First-principles data

According to binary-encounter-Bethe (BEB) theory on G0W0 levels//ωB97X-D3(BJ), gaseous Pb(OH) (name: hydroxolead) (remark: not checked against measurements; too low, as an outer core shell is left out) has an electron-impact total ionization cross section (TICS) at 8 eV of 0.411 Å², an electron-impact total ionization cross section (TICS) at 10 eV of 0.991 Å², an electron-impact total ionization cross section (TICS) at 12 eV of 1.66 Å², an electron-impact total ionization cross section (TICS) at 15 eV of 2.68 Å², an electron-impact total ionization cross section (TICS) at 20 eV of 4.15 Å² and an electron-impact total ionization cross section (TICS) at 30 eV of 5.83 Å². According to binary-encounter-Bethe (BEB) theory on G0W0 levels//ωB97X-D3(BJ), gaseous YCp2 (name: bis(cyclopentadienyl)yttrium) (remark: not checked against measurements) has an electron-impact total ionization cross section (TICS) at 8 eV of 1.75 Å², an electron-impact total ionization cross section (TICS) at 10 eV of 3.40 Å², an electron-impact total ionization cross section (TICS) at 12 eV of 5.41 Å², an electron-impact total ionization cross section (TICS) at 15 eV of 8.93 Å², an electron-impact total ionization cross section (TICS) at 20 eV of 15.0 Å² and an electron-impact total ionization cross section (TICS) at 30 eV of 23.2 Å². According to binary-encounter-Bethe (BEB) theory on Hartree-Fock orbitals with an ωB97M-V threshold, gaseous IrCp(C2Me2) (name: (2-butyne)(cyclopentadienyl)iridium) (remark: not checked against measurements) has an electron-impact total ionization cross section (TICS) at 8 eV of 0.0771 Å². At the binary-encounter-Bethe (BEB) theory on G0W0 levels//ωB97X-D3(BJ) level, gaseous Ru(CO)4(SMe2) (name: tetracarbonyl(dimethyl sulfide)ruthenium) (remark: not checked against measurements) shows an electron-impact total ionization cross section (TICS) at 8 eV of 0.0926 Å², an electron-impact total ionization cross section (TICS) at 10 eV of 0.913 Å², an electron-impact total ionization cross section (TICS) at 12 eV of 2.15 Å², an electron-impact total ionization cross section (TICS) at 15 eV of 4.12 Å², an electron-impact total ionization cross section (TICS) at 20 eV of 9.73 Å² and an electron-impact total ionization cross section (TICS) at 30 eV of 18.5 Å².